Within r²SCAN, Sr4HgF10 (space group #87) is found to have a 5d-projected electron count per Hg site in the occupied bands of 10, a centroid of the occupied Hg 5d PDOS (E_VBM = 0) of -3.09 eV, a 2p-projected electron count per F site in the occupied bands of 5.8 and a centroid of the occupied F 2p PDOS (E_VBM = 0) of -1.34 eV.